When orthorhombic AuAlSn2O6 (space group Pmm2, no. 25) (P = 5 GPa) is calculated with DFT-PBEsol, the lattice constant a is 3.385 Å, the lattice constant b is 9.191 Å, the lattice constant c is 3.948 Å, the density is 7.535 g/cm³, the mean distance to the nearest neighbour is 1.964 Å and the mean distance from the Sn site to its 5 nearest neighbours is 2.015 Å.